First-principles data

DFT-PBEsol run on HgCdSe2 (R3m) finished: density = 6.830 g/cm³, mean distance to the nearest neighbour = 2.646 Å, lattice constant a = 4.330 Å, lattice constant c = 21.15 Å, shortest distance from Hg to another atom = 2.656 Å
DFT-PBEsol run on AuInO (Cmme) finished: density = 9.262 g/cm³, mean distance to the nearest neighbour = 2.120 Å, lattice constant a = 6.191 Å, lattice constant b = 8.491 Å, lattice constant c = 4.471 Å, mean distance from the Au site to its 2 nearest neighbours = 2.020 Å
DFT-PBEsol run on AlP (aluminum monophosphide) (P-6m2) finished: density = 2.927 g/cm³, mean distance to the nearest neighbour = 2.544 Å, lattice constant a = 3.538 Å, lattice constant c = 3.033 Å, shortest distance from Al to another atom = 2.544 Å [experiment: AlP (cubic, F-43m): density = 2.4 g/cm³ (300 K)]
DFT-PBE run on Fe4PbSrO6 (Cmmm) finished: density = 5.997 g/cm³, mean distance to the nearest neighbour = 2.043 Å, lattice constant a = 3.924 Å, lattice constant b = 11.57 Å, lattice constant c = 7.492 Å, mean distance from the Fe site to its 4 nearest neighbours = 1.942 Å
DFT-PBEsol run on Ni4PdPtMn2 (Pmmm) finished: density = 11.13 g/cm³, mean distance to the nearest neighbour = 2.567 Å, lattice constant a = 3.625 Å, lattice constant b = 3.653 Å, lattice constant c = 7.279 Å, mean distance from the Mn site to its 12 nearest neighbours = 2.573 Å
PBE+D3(BJ) run on SbB7P8 (P-6m2) finished: density = 2.896 g/cm³, mean distance to the nearest neighbour = 1.897 Å, lattice constant a = 6.664 Å, lattice constant c = 6.639 Å, mean distance from the Sb site to its 3 nearest neighbours = 2.274 Å
DFT-r2SCAN run on Al5BP6 (P3m1) finished: density = 2.403 g/cm³, mean distance to the nearest neighbour = 2.268 Å, lattice constant a = 3.758 Å, lattice constant c = 18.73 Å, mean distance from the P site to its first shell of neighbours = 2.313 Å
rVV10 run on V2Sn2Te5 (P-3m1) finished: density = 6.109 g/cm³, mean distance to the nearest neighbour = 2.938 Å, lattice constant a = 4.231 Å, lattice constant c = 17.13 Å, mean distance from the Sn site to its 6 nearest neighbours = 3.177 Å
DFT-PBEsol run on Al5Ni (Immm), at 1.5 GPa finished: density = 3.566 g/cm³, mean distance to the nearest neighbour = 2.539 Å, mean distance from the Ni site to its 12 nearest neighbours = 2.732 Å
rev-vdW-DF2 run on Ga4O (P-43m) finished: density = 5.496 g/cm³, mean distance to the nearest neighbour = 2.037 Å, lattice constant a = 4.466 Å, mean distance from the O site to its 4 nearest neighbours = 2.037 Å
DFT-PBEsol run on Hf2Si3Ge5 (I-4m2) finished: density = 5.622 g/cm³, mean distance to the nearest neighbour = 2.449 Å, lattice constant a = 3.958 Å, lattice constant c = 30.33 Å, mean distance from the Hf site to its 4 nearest neighbours = 2.629 Å
DFT-PBEsol run on Pd3CoGe2 (Amm2) finished: density = 10.07 g/cm³, mean distance to the nearest neighbour = 2.485 Å, lattice constant a = 4.673 Å, lattice constant b = 2.843 Å, lattice constant c = 13.00 Å, mean distance from the Ge site to its 12 nearest neighbours = 2.733 Å
DFT-PBEsol run on NbPbO3 (I4/m) finished: density = 7.573 g/cm³, mean distance to the nearest neighbour = 1.984 Å, lattice constant a = 12.22 Å, lattice constant c = 4.090 Å, mean distance from the Nb site to its 4 nearest neighbours = 1.976 Å
DFT-PBEsol run on Mg5S3Se2 (R3m) finished: density = 2.609 g/cm³, mean distance to the nearest neighbour = 2.469 Å, lattice constant a = 4.084 Å, lattice constant c = 49.66 Å, mean distance from the Mg site to its 4 nearest neighbours = 2.496 Å
PBE+D3(BJ) run on ReTaW2S8 (P-6m2) finished: density = 7.758 g/cm³, mean distance to the nearest neighbour = 2.417 Å, lattice constant a = 3.206 Å, lattice constant c = 23.84 Å, mean distance from the Ta site to its 6 nearest neighbours = 2.446 Å
rev-vdW-DF2 run on Cd4S2SeTe (Pmm2) finished: density = 6.022 g/cm³, mean distance to the nearest neighbour = 2.711 Å, lattice constant a = 3.880 Å, lattice constant b = 3.945 Å, lattice constant c = 12.98 Å, mean distance from the Cd site to its first shell of neighbours = 2.782 Å